Calculated properties

DFT-PBE run on ferroelectric LiNbO3 (R3c) (remark: doubtful: it includes the strain energy of another functional's geometry) finished: E_f = -2.60 eV per atom; vs expt.: formation enthalpy -1338 kJ/mol
MACE-MPA-0 (machine-learned potential) run on InSc2N3 (C2/m) finished: E_f = -1.20 eV per atom